At the r2SCAN+rVV10 level, AlMe2Cl adsorbed on a free monolayer of WS2 (coverage 0.72 per nm², intact) (remark: not checked against measurements; counts from the monomer, though the vapour can be largely dimers) shows an electronic adsorption energy ΔE_ads, exothermic negative of -0.55 eV.
At the rev-vdW-DF2//r2SCAN+rVV10 level, an adsorbed F atom on Ge(100)-2×1 with each dimer capped by one OH and one H and all OH groups along one side of the row (coverage 0.78 per nm²) (remark: not checked against measurements; a bond of the surface opens) shows an electronic adsorption energy ΔE_ads, exothermic negative of -3.59 eV and a binding energy relative to ½ F2 (negative = more stable than ½ F2) of -2.41 eV.
At the optB88-vdW//rev-vdW-DF2 level, Cu(acac)2 adsorbed on Al-terminated θ-CuAl2(001) precovered with 3.8 CH3 per nm² (1.83 nm² cell, acac: acetylacetonate) (remark: the same calculation in rev-vdW-DF2 missed its lab check on clean surfaces; the surface itself rearranges; it may split as it lands; the search may have missed a lower arrangement of the layer) shows an adsorbate binding energy (negative = attractive) of -4.83 eV.
According to ωB97M-V//r2SCAN+rVV10, N2O on unpassivated Cu2O(111) (coverage 0.81 per nm², intact) (remark: distant slab atoms move, so it may depend on the cell's size; the surface is metastable, as it has a lower form) has an electronic adsorption energy ΔE_ads, exothermic negative of -0.66 eV.
According to r2SCAN+rVV10, SiMe3(NMe2) adsorbed on bare Pt(111) (coverage 0.94 per nm², intact) (remark: this method missed its lab check) has an electronic adsorption energy ΔE_ads, exothermic negative of -1.55 eV.
At the RPBE//rev-vdW-DF2 level, RhCl(CO)2(ads) on Rh(111) (remark: the same calculation in rev-vdW-DF2 missed its lab check) shows an adsorbate binding energy (negative = attractive) of -1.92 eV and an E_form (ref. Rh(s), CH4(g), H2O(g), HCl(g), H2(g)) of 2.72 eV.
At the r2SCAN+rVV10//rev-vdW-DF2 level, MoO2Br2 adsorbed on Mo(321) (remark: the same calculation in rev-vdW-DF2 missed its lab check; some starts fell apart, so it may be short-lived) shows an adsorbate binding energy (negative = attractive) of -7.16 eV and an E_f (vs. Mo(s), HBr(g), H2O(g), H2(g)) of -7.62 eV.
At the ωB97M-V//r2SCAN+rVV10 level, OH adsorbed on chlorinated monoclinic HfO2(-111), with 2.3 terminal Cl and 6.9 bridging Cl per nm² (coverage 0.76 per nm², intact) (remark: not checked against measurements; a bond of the surface opens) shows an electronic adsorption energy ΔE_ads, exothermic negative of -1.90 eV.
At the HSE06-D3//r2SCAN+rVV10 level, SiMe3F adsorbed on Si(100)-(2×1), with one H on each dimer atom (coverage 0.85 per nm², intact) (remark: not checked against measurements) shows an electronic adsorption energy ΔE_ads, exothermic negative of -0.43 eV.
At the ωB97M-V//r2SCAN+rVV10 level, atomic F adsorbed on fluorinated α-Al2O3(0001), with 5.1 terminal F and 5.1 bridging F per nm² (coverage 0.73 per nm²) (remark: not checked against measurements; a bond of the surface opens) shows an electronic adsorption energy ΔE_ads, exothermic negative of -0.87 eV and a binding energy relative to ½ F2 (negative = more stable than ½ F2) of -0.05 eV.
At the rev-vdW-DF2 level, AlI3 adsorbed on Al/Rh-terminated RhAl(110) precovered with 2.8 Me-amd per nm² (1.77 nm² cell, Me-amd: N,N'-dimethylacetamidinate) (remark: this method missed its lab check on clean surfaces; it may split as it lands) shows an adsorbate binding energy (negative = attractive) of -2.55 eV.
At the r2SCAN+rVV10 level, MeSO3H adsorbed on TiN(111), with a full layer of O in the places of the next N, and H on one O in three (coverage 1.08 per nm², intact) (remark: not checked against measurements; an idealized termination; at best metastable, as a reacted form is lower in r2SCAN+rVV10) shows an electronic adsorption energy ΔE_ads, exothermic negative of -1.15 eV.
According to ωB97M-V//r2SCAN+rVV10, HF adsorbed on AlN(0001), with three F for every four top Al atoms (coverage 1.00 per nm², intact) (remark: not checked against measurements; partly dissociated, with a bond stretched by over 18%; the slab has an unscreened polarization field; a bond of the surface opens) has an electronic adsorption energy ΔE_ads, exothermic negative of -1.48 eV.
At the rev-vdW-DF2//r2SCAN+rVV10 level, C2H6 adsorbed on unsupported graphene (coverage 0.77 per nm², intact) shows an electronic adsorption energy ΔE_ads, exothermic negative of -0.20 eV.
At the RPBE//rev-vdW-DF2 level, NO adsorbed on Ni(111) (remark: the same calculation in rev-vdW-DF2 missed its lab check) shows an adsorbate binding energy (negative = attractive) of -1.96 eV and an E_form (ref. NH3(g), H2O(g), H2(g)) of 2.13 eV.
According to RPBE//rev-vdW-DF2, Al(CH2CHCH2)Cl2 on Al/Ir-terminated IrAl(110) (remark: the same calculation in rev-vdW-DF2 missed its lab check) has an adsorbate binding energy (negative = attractive) of -1.41 eV and an E_f (vs. Al(s), CH4(g), HCl(g), H2(g)) of 0.23 eV.
According to RPA+rSE@PBEsol//r2SCAN+rVV10, acetic acid adsorbed on bare β-Si3N4(0001) (coverage 0.67 per nm², intact) (remark: not checked against measurements; the surface is metastable, as it has a lower form; at best metastable, as a reacted form is lower in r2SCAN+rVV10) has an electronic adsorption energy ΔE_ads, exothermic negative of -2.74 eV.
At the ωB97M-V//r2SCAN+rVV10 level, WF6 adsorbed on an amorphous Si2N2O surface terminated with 1.7 NH2, 3.4 OH and 3.4 NH groups per nm² (coverage 0.85 per nm², intact) (remark: not checked against measurements; one small patch, and a learned potential made the glass; the surface is metastable, as it has a lower form; a bond of the surface opens) shows an electronic adsorption energy ΔE_ads, exothermic negative of -1.22 eV.
According to r2SCAN+rVV10//rev-vdW-DF2, Co(tmeda)Cl2 adsorbed on Co/Si-terminated CoSi(100) precovered with 14.1 Si per nm² (1.56 nm² cell, tmeda: tetramethylethylenediamine) (remark: the same calculation in rev-vdW-DF2 missed its lab check on clean surfaces; the surface itself rearranges; an adsorbed state may be short-lived; the slab's lower magnetic state isn't used) has an adsorbate binding energy (negative = attractive) of -1.44 eV.
At the rev-vdW-DF2//r2SCAN+rVV10 level, O adatom on clean GaN(10-10) (coverage 1.01 per nm²) (remark: not checked against measurements) shows an electronic adsorption energy ΔE_ads, exothermic negative of -3.54 eV and a binding energy relative to ½ O2 (negative = more stable than ½ O2) of -0.45 eV.
At the HSE06-D3//r2SCAN+rVV10 level, RuCp2 adsorbed on hydroxylated anatase TiO2(001), with 4.7 terminal OH per nm² (coverage 0.78 per nm², intact) (remark: not checked against measurements; the real surface's reconstruction is left out) shows an electronic adsorption energy ΔE_ads, exothermic negative of -0.86 eV.
According to optB88-vdW//rev-vdW-DF2, cyclo[CH2CH2CH2CH2CHCH] adsorbed on Co(0001) (remark: the same calculation in rev-vdW-DF2 missed its lab check) has an adsorbate binding energy (negative = attractive) of -0.99 eV and a ΔEf [CH4(g)/H2(g) reference] of 4.23 eV.
At the ωB97M-V//r2SCAN+rVV10 level, MgCp2 adsorbed on amorphous InGaZnO4 with 6.9 OH per nm² (coverage 0.86 per nm², intact) (remark: not checked against measurements; partly dissociated, with a bond stretched by over 18%; one small patch, and a learned potential made the glass; the surface is metastable, as it has a lower form; a bond of the surface opens) shows an electronic adsorption energy ΔE_ads, exothermic negative of -2.09 eV.
At the optB88-vdW//rev-vdW-DF2 level, Ru(dmbd)(CO)3 adsorbed on Ru(0001) precovered with 5.0 O per nm² (1.59 nm² cell, dmbd: 2,3-dimethylbutadiene) (remark: the same calculation in rev-vdW-DF2 missed its lab check on clean surfaces) shows an adsorbate binding energy (negative = attractive) of -2.76 eV.
At the HSE06-D3//r2SCAN+rVV10 level, Al(OiPr)3 adsorbed on α-cristobalite SiO2(101) with 4.9 single silanols per nm² (coverage 0.61 per nm², intact) (remark: the same calculation in r2SCAN+rVV10 missed its lab check; counts from the monomer, though the vapour can be largely dimers) shows an electronic adsorption energy ΔE_ads, exothermic negative of -2.18 eV.
According to rev-vdW-DF2, Al(CH3CH(CH2)CH3)2Cl adsorbed on Al-terminated Al3Ta(110) (remark: this method missed its lab check; a pose with a barely broken bond is lower; some starts fell apart, so it may be short-lived) has an adsorbate binding energy (negative = attractive) of -1.76 eV and an E_f (vs. Al(s), CH4(g), HCl(g), H2(g)) of 2.25 eV.
According to r2SCAN+rVV10, Si2Cl6 adsorbed on a free monolayer of MoS2, with one top S in 16 missing (coverage 0.72 per nm², intact) (remark: not checked against measurements) has an electronic adsorption energy ΔE_ads, exothermic negative of -0.54 eV.
At the r2SCAN+rVV10 in VASP level, Co(CO)3(NO) adsorbed on the clean Ir(111) surface (coverage 0.98 per nm², intact) (remark: this method missed its lab check; at best metastable, as a reacted form is lower in r2SCAN+rVV10) shows an electronic adsorption energy ΔE_ads, exothermic negative of -3.68 eV.
According to vdW-DF2, (N,N'-diisopropylacetamidinato)copper dimer adsorbed on bare Cu(111) (coverage 0.67 per nm², intact) (remark: the same calculation in r2SCAN+rVV10 missed its lab check) has an electronic adsorption energy ΔE_ads, exothermic negative of -1.25 eV.
At the HSE06-D3//r2SCAN+rVV10 level, acetic acid adsorbed on bare Si0.5Ge0.5(100), with buckled dimers (p(2×2)) (coverage 0.82 per nm², intact) (remark: the same calculation in r2SCAN+rVV10 missed its lab check; one random arrangement of the alloy) shows an electronic adsorption energy ΔE_ads, exothermic negative of -1.36 eV.
At the RPA@PBEsol//r2SCAN+rVV10 level, CH4 adsorbed on hydroxylated monoclinic ZrO2(-111), with 4.5 bridging OH per nm² (coverage 0.75 per nm², intact) (remark: not checked against measurements) shows an electronic adsorption energy ΔE_ads, exothermic negative of -0.18 eV.
At the r2SCAN+rVV10 level, Cl adatom on clean TiC(100) (coverage 0.82 per nm²) (remark: this method missed its lab check) shows an electronic adsorption energy ΔE_ads, exothermic negative of -2.73 eV and a binding energy relative to ½ Cl2 (negative = more stable than ½ Cl2) of -1.42 eV.